First-principles data

Task: estimate the DFT (r2SCAN) result for Sr2IrInO6 (C2/m) (+0.75% biaxial strain in the (001) plane).
Answer: net moment 0.2 μB per atom

Q: What does DFT (r2SCAN) give for Sr2Cr3As2O2 (I4/mmm) (spins ferromagnetic)?
A: The net moment is 1.0 μB per atom.

Task: estimate the DFT-PBEsol result for Pd3Cu3Ga2 (Pmmm).
Answer: density of states within about 0.2 eV of the Fermi level 0.268 states/eV per atom, shear modulus (Hill average) 62.53 GPa, Young's modulus (Hill average) 167.5 GPa, Poisson's ratio (Hill average) 0.339, longitudinal speed of sound in a polycrystal 5.014 km/s and transverse speed of sound in a polycrystal 2.475 km/s

Task: estimate the DFT (LDA) result for CClN (I4mm).
Answer: energy of formation 0.3 eV per atom

Q: What does DFT-PBEsol give for Fe4CoAs4 (I4/m)?
A: The volume is 13 Å³ per atom.

Task: estimate the DFT (r2SCAN) result for Cr3Au (Pm-3n).
Answer: energy of formation 0.6 eV per atom

Task: estimate the r2SCAN+rVV10 result for V2MoSe6 (P-6m2) (+2% uniaxial strain along [11-20]).
Answer: mean transverse strain -0.426 %

Task: estimate the DFT-PBEsol result for Ca2AuO2Cl (R-3m) (remark: doubtful).
Answer: hole mass (harmonic mean over directions) 6.923 m_e

Q: What does DFT (r2SCAN) give for Mn2CoPb (F-43m)?
A: The density is 9.908 g/cm³, the mean distance to the nearest neighbour is 2.735 Å, the lattice constant a is 6.317 Å and the mean distance from the Pb site to its 8 nearest neighbours is 2.735 Å.

Task: estimate the DFT (r2SCAN) result for K2TaBr6 (Fm-3m).
Answer: density 4.261 g/cm³, mean distance to the nearest neighbour 2.815 Å, lattice constant a 10.48 Å and mean distance from the K site to its 12 nearest neighbours 3.706 Å

Q: What does MACE-MPA-0 (machine-learned potential) give for MgZr8 (P6/mmm)?
A: The volume is 23 Å³ per atom.

Q: What does hybrid DFT (HSE06) give for SrPbHf2O6 (Imm2) (-1.5% biaxial strain in the (100) plane)?
A: The theoretical smallest direct gap is 4.808 eV, the median energy of the optical transitions is 9.051 eV, the energy relative to the unstrained cell is 7.306 meV/atom and the mean in-plane stress, positive in tension is -5.596 GPa.

Q: What does hybrid DFT (HSE06) give for Cu2CdSiS2Se2 (C2)?
A: The mean electron mass is 0.18 electron masses.

Task: estimate the vdW-DF3-opt1 result for Mo3Cu (Pm-3n).
Answer: density of states within about 0.2 eV of the Fermi level 0.781 states/eV per atom

Task: estimate the MACE-MPA-0 (machine-learned potential) result for In2MoO6 (I-42m).
Answer: elastic constant C44 34.09 GPa, Poisson's ratio (Hill average) 0.346, longitudinal speed of sound in a polycrystal 5.596 km/s, transverse speed of sound in a polycrystal 2.712 km/s and elastic Debye temperature 380.6 K

Task: estimate the MGGAC result for Ni4FeGa5 (P4/mmm) (on the lattice of Ru4FeGa5).
Answer: density of states within about 0.2 eV of the Fermi level 0.500 states/eV per atom